{"compound": "La6ZnIn5(010) surface", "space_group": "Cmmm, orthorhombic", "system": "16.4 Å thick film", "method": "r2SCAN meta-GGA", "remark": "doubtful: the cells may differ in a second way, such as a distortion that only some of them made, so their differences needn't come from the stated change", "DOS near E_F (about ±0.2 eV) [states/eV per atom]": 0.583}
{"compound": "6R-TaS2", "space_group": "R3m", "system": "Pd substituting for Ta (site 1 of 2), 1 in 8", "method": "HSE06+D3(BJ)", "DOS near E_F (about ±0.4 eV) [states/eV per atom]": 0.386}
{"compound": "W2TiMoTe8", "space_group": "P3m1, trigonal", "system": "neutral V_{Te} (site 2 of 8), 36-atom simulation cell", "method": "rev-vdW-DF2", "DOS near E_F (about ±0.4 eV) [states/eV per atom]": 0.377}
{"compound": "La2PTe(11-20) surface", "space_group": "R3m, rhombohedral", "system": "12.7 Å thick film", "method": "HSE06 hybrid DFT", "theoretical bandgap energy [eV]": 0.00}
{"compound": "HfTa2Sn", "space_group": "P21/m, monoclinic", "method": "mBEEF", "DOS near E_F (about ±0.4 eV) [states/eV per atom]": 0.752}
{"compound": "Ag3Cu2Al3", "space_group": "P3m1", "system": "neutral Cu vacancy (next to 3 Ag and 9 Cu), 32-atom cell, from the pure elements", "method": "MACE-MPA-0 (machine-learned potential)", "E_f [eV]": 0.76}
{"compound": "TeO2(100) surface", "space_group": "Ima2, orthorhombic", "system": "10.4 Å thick film", "method": "HSE06 hybrid DFT", "remark": "doubtful: the cells may differ in a second way, such as a distortion that only some of them made, so their differences needn't come from the stated change", "surface formation energy [J/m^2]": 0.38}
{"compound": "Hf4BiAsP2", "space_group": "P-6m2", "system": "Y substituting for Hf (3-fold site), 1 in 16", "method": "r2SCAN meta-GGA", "lattice parameter a [Å]": 3.782, "c-axis lattice parameter [Å]": 13.07, "mean distance between the dopant and its 3 nearest neighbours [Å]": 2.678, "relative variation of the volume per atom [%]": 1.427}
{"compound": "BeCd2O3(110) surface", "space_group": "Cmc21, orthorhombic", "system": "10.0 Å thick film", "method": "HSE12", "electron affinity χ [eV]": 4.22}
{"compound": "Ru2Co2CuAl5", "space_group": "P4/mmm, tetragonal", "method": "HSE06 hybrid DFT", "remark": "doubtful: it includes the strain energy of another functional's geometry", "heat of formation [eV atom⁻¹]": -0.60}
{"compound": "AgCu3(110) surface", "space_group": "P4/mmm, tetragonal", "system": "9.5 Å thick film", "method": "r2SCAN meta-GGA", "average nearest-neighbour interatomic distance [Å]": 2.497, "height difference between the highest and lowest nuclei in the film [Å]": 7.977, "shortest nearest-neighbor distance [Å]": 2.410}
{"compound": "ScHfPt4Si2", "space_group": "Amm2, orthorhombic", "system": "neutral V_{Hf}, 32-atom simulation cell, with respect to the elemental phases", "method": "r2SCAN meta-GGA", "E_f [eV]": 3.38}
{"compound": "hexagonal Ni3In", "system": "Ag_{Ni}, Ag doping level: 8.33%", "method": "r2SCAN meta-GGA", "lattice parameter a [Å]": 5.352, "c-axis lattice parameter [Å]": 4.242, "mean distance between the dopant and its 12 nearest neighbours [Å]": 2.671, "relative variation of the volume per atom [%]": 3.442}
{"compound": "Hf2SnS5Se", "system": "neutral V_{Hf} (next to 6 S) in a sheet, 27-atom simulation cell", "method": "DFT-LDA", "remark": "doubtful", "ionisation energy [eV]": 6.33}
{"compound": "Au4Al", "space_group": "P213", "system": "(001) surface, 3.5 Å film", "method": "HSE06 hybrid DFT", "remark": "doubtful: it includes the strain energy of another functional's geometry", "surface formation energy [J/m^2]": 0.90}
{"compound": "Pd3Te2", "space_group": "Cmcm", "system": "Pt substituting for Pd (9-fold site), 8.33% Pt", "method": "r2SCAN-L", "DOS near E_F (about ±0.4 eV) [states/eV per atom]": 0.560}